| crystal | symmetry | system | theory | remark | result |
|---|---|---|---|---|---|
| C₃₈H₂₂ | P2₁/c, no. 14 | at 2 GPa | r2SCAN+D3(BJ) | doubtful: the cell isn't fully relaxed | theoretical lowest direct band-gap energy E_dir 1.427 eV |
| ZnCl2 | - | sheet | GGA-PBEsol | - | average nearest-neighbor distance 2.446 Å; vertical distance between the top and bottom atoms 2.724 Å; length of lattice vector a 3.520 Å; average of the 3 shortest interatomic distances from the Cl site 2.446 Å |
| LaY₄ | I4/m, no. 87 | - | r2SCAN+D3(BJ)-ATM | - | average volume per atom 33.5 A^3/atom |
| Fe₂CoNi | P4/mmm, no. 123 | - | r2SCAN+SOC | - | net spin moment 1.97 μB per atom |
| TiTaRu2Ga4 | P4mm | - | GGA-PBEsol | - | average volume per atom 15.5 A^3/atom |
| Al₅Sc₃ | Cmmm, no. 65 | - | GGA-PBEsol | without LO-TO splitting | top zone-centre optical mode 320 1/cm |
| In₅GaSe₆ | Cm, no. 8 | - | r2SCAN+D3(BJ) | - | average volume per atom 28.7 A^3/atom |
| Pt₂PdMn₃ | P3m1, no. 156 | - | HSE06 | not the ground state | theoretical energy gap 0.00 eV |